Task: estimate the GGA-PBEsol result for orthorhombic Sr2SnZrO6 [Pmm2].
Answer: V/N 13.8 Å^3/atom

Task: estimate the r²SCAN result for trigonal ZrSiC2 [P3m1] (+1% strain applied along the [1-100] axis).
Answer: calculated lowest direct bandgap 1.024 eV

Task: estimate the WC result for tetragonal LaRhIn5 [P4/mmm].
Answer: electronic DOS in a window of about ±0.2 eV centered on the Fermi energy 0.315 states/eV per atom

Task: estimate the MACE-MPA-0 (machine-learned potential) result for SiGe [P63mc] (on the lattice of SiSn).
Answer: elastic stiffness c44 26.87 GPa, ν_VRH 0.100, longitudinal wave velocity of the polycrystalline aggregate 4.564 km/s, isotropic aggregate V_S 3.042 km/s and Debye temperature from elastic constants 328.6 K

Q: What does PET-OMat-S+D3(BJ) (machine-learned potential) give for tetragonal LiSbSe2 [I4_1/amd]?
A: The V/N is 22.0 Å^3/atom.

Q: What does GGA-PBEsol give for monoclinic TaNbO5 [Pm] (+2% [001] uniaxial strain, lateral dimensions fixed)?
A: The energy relative to the unstrained structure is 5.392 meV per atom and the σ_uniaxial (tensile > 0) is 6.567 GPa.

Task: estimate the PBE+D3(BJ) result for rhombohedral HfSSe [R3m] (+2.4% strain applied along the [1-100] axis).
Answer: energy relative to the unstrained structure 4.815 meV per atom and σ_uniaxial (tensile > 0) 2.873 GPa

Q: What does r²SCAN give for cubic indium suboxide [Pn-3m]?
A: The min. optical phonon freq. at Γ (imag. as negative) is -85.74 cm-1.